Computed values

Compound & Space group & System & Method & Remark & Result \\
\hline
Ag1 Cu3 O2 & #166 & - & MACE-MPA-0 (machine-learned potential) & doubtful: the cell and its end members may not have kept one structure & E_mix (ref. Cu2O and Ag2O, both Pn-3m) -25.31 meV atom⁻¹ \\
tetragonal YOCl & P4/nmm & Ba substituting for Y, 1 in 8 & LDA & doubtful: it relaxed to a cell whose proportions differ from the given one's by over 8% & total magnetization of the cell 0.615 μ_B; maximum local spin moment 0.062 μ_B \\
half-Heusler LiZnP & - & (110) surface plane, 14.2 Å slab & PBE+D3(BJ) & - & electron affinity 2.99 eV \\
W4Mo & Fmmm & (010) surface, 4.5 Å film & r2SCAN & - & E_vac − E_F 4.62 eV \\
L10 NiFe & - & (110) surface plane, 7.0 Å slab & RPBE & - & density of electronic states g(E) within roughly 0.2 eV on either side of the Fermi level 1.007 states/eV per atom; spin polarization around the Fermi energy -67.84 %; maximum local spin moment 2.985 μ_B \\
Al1 Cl3 & #12 & - & rSCAN & - & computed band gap 5.77 eV \\
Au3 Pd1 & #139 & neutral oxygen at an interstitial site (O_i), 32 atoms/cell & r2SCAN & - & density of electronic states g(E) within roughly 0.4 eV on either side of the Fermi level 0.321 states/eV per atom \\
Hf1 Se4 V1 & #10 & nanosheet, 2 ML & PBE+D3(BJ) & - & total magnetic moment per atom 0.19 μB per atom \\